Calculated properties

At the hybrid DFT (HSE06) level, Hf<sub>Al</sub>-C<sub>N</sub> in aluminum nitride (AlN) (charge -1, spin 1/2, about Cs symmetry, nucleus: Al with 4 N at 1.85 to 1.90 Å, 5.32 Å from the atom with the most spin, mean of 2 alike) (remark: the isotropic part lacks core polarization) shows an isotropic ²⁷Al HFCC of 23.8 MHz and a b(²⁷Al) = (A<sub>∥</sub> − A<sub>iso</sub>)/2 of 1.04 MHz.